| Formula | Functional | Remark | S interstitial(cy) migration barrier along [-111] [eV] | S interstitial(cy) migration barrier along [1-45] [eV] |
|---|---|---|---|---|
| migration of S atoms along the symmetric Σ7 [-111] tilt grain boundary on the (321) plane in fcc Cu | r2SCAN meta-GGA | this method missed its lab check; may depend on the cell's width | 0.95 | 0.95 |